compound  system  functional  remark  A_iso(⁴⁷Ti) [MHz]
rutile TiO2  Tc_Ti, charge -2, spin 3/2, about Cs symmetry, nucleus: Ti with 6 O at 2.00 to 2.03 Å, 3.58 Å from the atom with the most spin  r²SCAN on HSE06 geometries  hardly checked against measurements for such a metal; this charge is never the stable one; much of the isotropic part may be the PAW potential's error; the orbital term is left out, and may be large; in a test radical the isotropic part was over 25% off the all-electron value  2.29